Calculated properties

[r2SCAN] Hf-Pd compound HfPd3 (R-3m, no. 166): absorptive part ε2 of the interband dielectric function averaged from 800 to 2500 nm = 15